Computed values

| crystal | system | functional | remark | transition-state energy (relative to the separated reactants) [eV] | activation barrier (from the adsorbed state) [eV] | reaction energy (from the separated reactants to the adsorbed products) [eV] | reaction energy (from the separated reactants to the separated products) [eV] |
|---|---|---|---|---|---|---|---|
| a-SiO2 slab with 4.1 surface OH per nm² | reaction O-H* + MoF6 → O-MoF5* + HF at a full inhibitor layer of acetic acid (bound by AcOH + OH* → C2H3O2* + H2O; 3.4 per nm²), less one molecule per cell,, A = 1.45 nm² per cell | r2SCAN+rVV10 | not checked against measurements; one patch of a glass that a learned potential made; the slab has a lower form | 0.38 | 0.79 | -0.51 | -0.06 |